| Crystal | Space group | Case | Functional | Remark | Result |
|---|---|---|---|---|---|
| the reaction CHCC* → CCC* + H* on Al-terminated θ-CuAl2(001) | - | - | r2SCAN+rVV10//rev-vdW-DF2 | the same calculation in rev-vdW-DF2 missed its lab check; the surface itself rearranges | activation energy from the adsorbed reactant 2.03 eV |
| low-density a-InGaZnO$_{4}$ (ρ = 5.53 g/cm³) | - | O atom (bonded to 1 In, 1 Ga and 1 Zn; 3.56 Å from the defect) at an O vacancy (charge +2; the missing O was bonded to 1 In, 1 Ga and 1 Zn; nearest metals Ga at 1.8 Å, Zn at 1.8 Å, In at 2.2 Å, Zn at 2.8 Å and Zn at 3.3 Å) | LAK on r2SCAN geometries | such values missed their lab check; a learned potential made the glass | C_Q (e²qQ/h) of ¹⁷O 4.71 MHz |
| gaseous As(OEt)2 | - | name: diethoxoarsenic | binary-encounter-Bethe (BEB) theory on Hartree-Fock orbitals with an ωB97M-V threshold | not checked against measurements | peak value of the total electron ionisation cross-section Q$_{ion}$ 16.8 Å²; electron ionization (EI) cross-section peak energy 79 eV |
| HfO$_{2}$ with the tetragonal P42/nmc structure | - | clamped to the polar phase's (101) plane at -1% biaxial strain, in its own lowest orientation | DFT-LDA | not checked against measurements | tr(ε$_{∞}$)/3 5.22 |
| hydrogenated amorphous silicon carbide (SiC:H) with 42% H (modelled as Si40C44H60) | - | one N2 molecule, at one cell's lowest site, centred 2.27 Å from the nearest atom of the undisturbed glass, closest contact N to H 2.29 Å | rev-vdW-DF2 on r2SCAN+rVV10 geometries | not checked against measurements; the glass is a bond-switching model | E$_{sol}$ (vs. free gas, < 0 if bound) 0.09 eV |
| amorphous In-Ga-Zn oxide (In:Ga:Zn = 5:1:6) | - | Zn atom (bonded to 4 O; 3.93 Å from the defect) at an O vacancy holding one H (charge +1; as H on metal; the missing O was bonded to 4 In; nearest metals In at 1.9 Å, In at 2.3 Å, In at 2.3 Å, In at 2.4 Å and In at 3.8 Å) | HSE06 on r2SCAN geometries | such values missed their lab check; a learned potential made the glass | C_Q (e²qQ/h) of ⁶⁷Zn 14.2 MHz |
| reaction CH$_{3}$COOH + Si(OH)$_{2}$(OSiH$_{3}$)$_{2}$ → Si(OH)$_{2}$(OSiH$_{3}$)(OC(O)(CH$_{3}$)) + SiH$_{3}$(OH) in aqueous solution | - | undissociated molecules at 1 mol/L in pure water, no explicit solvent | ωB97M-V/SMD//B3LYP-D4 | checked against only a few measurements | change in Gibbs energy on reaction at 25 °C 27.6 kJ/mol; change in electronic energy on reaction 23.9 kJ/mol |
| gas-phase dissociative electron attachment e⁻ + Ti(MeCp)Br3 → Ti(MeCp)Br2⁻ + Br | - | - | B2GP-PLYP-D3(BJ)//ωB97X-D3(BJ) | not checked against measurements | thermochemical threshold E$_{th}$(0 K) 1.92 eV |
| amorphous Ga-Zn oxide (Ga:Zn = 5:1) | - | O atom (bonded to 1 Ga and 3 Zn; 2.62 Å from the defect) at an O vacancy (charge +2; the missing O was bonded to 2 Ga and 2 Zn; nearest metals Ga at 2.2 Å, Ga at 2.4 Å, Zn at 2.5 Å, Zn at 2.7 Å and Ga at 3.0 Å) | r²SCAN | such values missed their lab check; a learned potential made the glass; includes a lasting rearrangement of the glass | C_Q (e²qQ/h) of ¹⁷O 2.40 MHz; electric-field-gradient (EFG) asymmetry η 0.58 |
| prereaction adduct in the vapor-phase silylation ScBr$_{3}$ + SiH$_{4}$ → Sc(SiH$_{3}$)Br$_{2}$ + HBr | - | singlet | PBE0-D3(BJ)//ωB97X-D3(BJ) | not checked against measurements | ΔH(298 K) relative to separated reactants -43.0 kJ/mol |
| pristine NiSi(010) in the Pnma setting with b as the smallest lattice parameter | - | O atom (in Cl3MoO; bonded to Mo, and to Si of the surface) of reacted MoOCl4 (split into Cl3MoO (on Ni and Si) and Cl (on Si)), coverage 0.89 per nm² | r2SCAN on r2SCAN+rVV10 geometries | the thin slab distorts; the surface is metastable, as it has a lower form; other products may be lower | ground-state Bader charge of O -1.29 e; final-state Bader charge of O, including the core-hole charge -0.85 e; Bader electrons gained by the adsorbate upon core-hole creation (overestimates the charge transfer) 0.75 |
| hydrogen-passivated Si(111) surface with one H per outermost Si atom | - | surface Si atom (bonded to H and 3 Si; 1.0 Å below the adsorbate-free surface's top heavy atom) beside reacted H2O2 (split into 2 × OH (on Si)), coverage 0.87 per nm² | PBEsol ΔSCF on r2SCAN+rVV10 geometries | other products may be lower | Si 2p3/2 BE (vs. E$_{vac}$ of the adsorbate-free surface, one-point calibration to experiment) 104.16 eV; silicon 2p3/2 core-electron binding energy shift (ΔCEBE) from the same level in the substrate 0.03 eV |
| TaN (tantalum(III) nitride) | P$\bar{6}$m2, hexagonal | B interstitial (B$_{\mathrm{i}}$), another low site, B next to 3 N, 1.70 Å from the nearest ideal N site | r2SCAN+rVV10 on rescaled r2SCAN geometries | not checked against measurements | relative energy (above r2SCAN's most stable site, which has B next to 1 N, host N displaced off the lattice sites; without zero-point energy) -0.04 eV |
| non-crystalline In–Ga–Zn oxide with [In]:[Ga]:[Zn] = 2:1:1 | - | Ga atom (with a share of the trapped electrons; neighbours O at 1.82, 1.94 and 2.02 Å; nearest metal Zn at 2.34 Å; 2.41 Å from the defect) at interstitial H (charge -1; as a hydroxyl; nearest metals Ga at 2.4 Å, In at 2.7 Å, In at 2.7 Å, In at 2.8 Å and In at 2.8 Å) | r2SCAN ΔSCF | not checked against measurements; a learned potential made the glass; metals trap two of the electrons, and in HSE06 such forms are almost never as stable as charge +1; without the cell's charged background, about 0.2 eV higher per unit of positive charge | Ga 2p core-level binding energy shift relative to the Ga average in the defect-free film -0.57 eV |
| intact N$_{2}$ molecule in the interstitial space of amorphous In–Ga–Zn oxide (In/Ga/Zn = 2/1/3) | - | charge 0, as an N2 molecule, with N bonded to Zn at 2.24 Å, Zn at 2.46 Å, and N bonded to no metal | r²SCAN | a learned potential made the glass | length of the N-N bond 1.101 Å; largest harmonic vibrational wavenumber with only the defect atoms free to move 2297 cm^-1; mean QTAIM charge of those N atoms -0.07 e |
| pair of neutral O and Cl atoms in vacuum | - | lowest electronic state found, the interaction energy over the bare nuclei's repulsion | scalar-relativistic r2SCAN | not checked against measurements | screening function at an interatomic distance of 1.4 Å -0.00174 |
| reactant complex of the gas-phase reaction MoCp2 + HOSiH2OSiH2OH → MoH(OSiH2OSiH2OH)Cp2 | - | triplet; second reactant: a molecular model of a pair of neighbouring silanols; surface modeled: silica | ωB97M-V//ωB97X-D3(BJ) | not checked against measurements | ΔH(298 K) relative to separated reactants -46.1 kJ/mol |
| amorphous In-Ga-Zn oxide (In:Ga:Zn = 1:3:2) | - | In atom (with a share of the trapped electrons; neighbours O at 2.06, 2.17, 2.24 and 2.43 Å; nearest metal Ga at 2.57 Å; 4.96 Å from the defect) at an O vacancy holding one H (charge -1; as H on metal; the missing O was bonded to 2 Ga and 1 Zn; nearest metals Zn at 1.9 Å, Ga at 2.0 Å, Ga at 2.7 Å, Ga at 3.2 Å and In at 3.4 Å) | r²SCAN | not checked against measurements; a learned potential made the glass; metals trap two of the electrons, and in HSE06 such forms are almost never as stable as charge +1; without the cell's charged background, about 0.2 eV higher per unit of positive charge; with the core hole its sign may differ | initial-state contribution to the In 1s binding energy shift from the average over In atoms in the defect-free film -0.02 eV; change in the atom's initial-state In 1s binding energy on introducing the defect -0.42 eV |
| single Ni-for-W substitution in the uppermost atomic plane of W(100) | - | - | RPBE on rescaled rev-vdW-DF2 geometries | the same calculation in rev-vdW-DF2 missed its lab check on pure metals | energy of substituting an atom from ferromagnetic solid nickel for tungsten, with the removed atom going to solid tungsten -0.75 eV; energy of segregation from the corresponding site 4.6 Å deep to this site (negative if favorable) -1.88 eV |
| aqueous cleavage of the Si-O bond of Si(OH)-O at a corner of the prism Si6O9, on the edge between its two triangles, whose other corners bear H (a cluster model of SiO2) by HF | - | 3 further explicit waters, etchant at 1 mol/L, associative path | B3LYP-D4/C-PCM | this method missed its lab check | Gibbs free energy increase at 25 °C between the two points that define the ωB97M-V barrier 64.1 kJ/mol |
| Σ41 (443)[1-10] symmetric tilt grain boundary in bcc Mo | - | - | RPBE | the same calculation in r2SCAN missed its lab check | grain boundary energy 1.892 J m-2 |
| dissociative attachment process e + IrH₂Cl₂ → H⁻ + IrHCl₂ in the gas phase | - | - | r2SCAN-D4//ωB97X-D3(BJ) | not checked against measurements | thermochemical threshold E$_{th}$(0 K) 2.06 eV |
| molecular N$_{2}$ interstitial defect in amorphous InZnO (In/Zn = 1/1) | - | at a site beside a void where it rests at charge 0 as an N2 molecule, with N bonded to In at 2.41 Å, and N bonded to no metal, Fermi level at the conduction band minimum, against N2 gas | HSE | a learned potential made the glass; not checked against measurements; without dispersion; one site in one model | formation energy at charge 0 1.54 eV |
| amorphous In-Ga-Zn oxide (In:Ga:Zn = 1:1:2) | - | O atom (bonded to 1 In, 2 Ga and 1 Zn at 1.89 to 2.20 Å), defect-free, quenched sample 4 | HSE06 on r2SCAN geometries | such values missed their lab check; a learned potential made the glass | C_Q (e²qQ/h) of ¹⁷O -2.61 MHz |
| the reaction Ru(cymene)(chd)* → Ru(cyclo[CH2CHCHCHCHCH])(cymene)* + H* on Ru(0001) precovered with 5.7 NH per nm² | - | 1.59 nm² cell, chd: 1,3-cyclohexadiene, cymene: p-cymene | RPBE//rev-vdW-DF2 | the reactant is unbound in this method, so this means little | activation energy from the adsorbed reactant 1.40 eV |
| non-crystalline SiO$_{2}$ with 4.1 surface OH groups per square nanometer | - | reaction [C5H9O2]* + Mo(CO)6 → [C5H9O2]Mo(CO)5* + CO at a full inhibitor layer of pivalic acid (bound by tBuCOOH + OH* → C5H9O2* + H2O; 2.8 per nm²), less one molecule per cell,, 1.45 nm² cell | optB88-vdW//r2SCAN+rVV10 | not checked against measurements; one patch of a glass that a learned potential made; the slab has a lower form | ΔE$_{rxn}$ (separated reactants → adsorbed products) 0.06 eV |
| wurtzite Al0.75Sc0.25N with O on 12.5% of the anion sites and compensating vacancies on 4.17% of the cation sites | - | stress-free, one quasi-random Al34Sc12N42O6 cell | r2SCAN+rVV10 | - | Q$_{Bader}$(Al), mean 2.50 e; Q$_{Bader}$(Sc), mean 1.91 e; Q$_{Bader}$(N), mean -2.33 e; Q$_{Bader}$(O), mean -1.67 e |
| RuAl (ruthenium monoaluminide) | Pm$\bar{3}$m, cubic | under a constant hydrostatic tension of 2 GPa, in tension along [100], other stresses relaxed, stress and strain counted from the hydrostatic state | GGA-PBEsol | - | true tensile stress at 1% strain 2.19 GPa; true tensile stress at 2.5% strain 5.28 GPa; true tensile stress at 5% strain 9.95 GPa; true tensile stress at 7.5% strain 14.1 GPa; true tensile stress at 10% strain 17.6 GPa; true tensile stress at 12.5% strain 20.6 GPa |
| bare Cu(111) | - | RuO4 adsorbed on a full inhibitor layer of pyrrole (bound by pyrrole → C4H4N* + ½ H2; 4.0 per nm²), less one molecule per cell,, 1.48 nm² cell | r2SCAN+rVV10 | - | shortest distance from the molecule's O to the surface's Cu 1.95 Å; precursor Ru height above the top non-hydrogen atom of the undisturbed layer -1.7 Å; net Bader charge of the adsorbed molecule -2.03 e |
| AuMg$_{3}$ | P$\bar{3}$c1, trigonal | r2SCAN structure | HSE | - | G/A (ballistic) across (0001) 0.402 ×10¹⁵ S/m²; G/A (ballistic) across (10$\bar{1}$0) 0.483 ×10¹⁵ S/m²; G/A (ballistic) across (11$\bar{2}$0) 0.498 ×10¹⁵ S/m²; G/A (ballistic) across (10$\bar{1}$1) 0.470 ×10¹⁵ S/m² |
| dissociative electron ionisation of an isolated GaCl$_{3}$(NH$_{3}$) molecule giving neutral GaCl$_{2}$(NH$_{3}$), Cl⁺ and 2 outgoing electrons | - | - | ωB97M-V//ωB97X-D3(BJ) | not checked against measurements | thermochemical threshold E$_{th}$(0 K) 17.47 eV |
| the gas-phase dissociative electron attachment e⁻ + Rh(OAc)2 → Rh(OAc) + OAc⁻ | - | - | r2SCAN-D4//ωB97X-D3(BJ) | not checked against measurements | thermochemical threshold E$_{th}$(0 K) 1.15 eV |